trigonal AlGa2SbAs2 in P3m1, no. 156, under biaxial strain of +3% in the (10-10) plane
functional: PET-MAD-S 1.6 (machine-learned potential)
strain energy Es: 16.81 meV/atom
⟨σ∥⟩ (tension positive): 3.491 GPa

C, sheet, +4% uniaxial strain in its plane, at right angles to a shortest lattice vector, other dimensions held
functional: PBEsol
strain energy Es: 43.26 meV/atom
uniaxial stress as force per unit width (positive for tension): 12.82 N/m

ZrTiSn2S8, freestanding sheet, strained -1.5% along both in-plane axes
functional: PBE
strain energy Es: 5.305 meV/atom
avg. in-plane σ2D (tension > 0): -1.326 N/m

monoclinic Sn3PbGe4Si4 in Cm, no. 8, under uniaxial strain of +0.5% in the [010] direction
functional: r2SCAN
strain energy Es: 0.193 meV/atom
σ (uniaxial, tension positive): 0.548 GPa